crystal; space group; system; measured; method; remark; ρ(300 K) [μΩ-cm]
TiMoN; I41md; on the lattice of TiMoC; -; GGA-PBEsol; doubtful; 150.0
TiWC; P3m1; -; -; r²SCAN; doubtful; 76.9
HfRhCoAl; P4mm; cell parameters taken from TiRhCoAl; -; r²SCAN; -; 25.4
hcp Sr; P63/mmc; -; Sr (Fm-3m): resistivity 13.1 μΩ cm; GGA-PBEsol; doubtful; 27.6
Au; -; at 4 gigapascals; Au (Fm-3m) at ambient pressure: resistivity 2.2 μΩ cm (bulk value); GGA-PBEsol; -; 2.1
Hf2TiC3; P-3m1; -; -; r²SCAN; -; 14.2
α-Sc; -; -; resistivity 61 μΩ cm (295 K); GGA-PBEsol; -; 41.4
1T-LiTiS2; -; (11-20)-plane biaxial strain: +1.6%, cell clamped out of plane; -; GGA-PBEsol; -; 89.5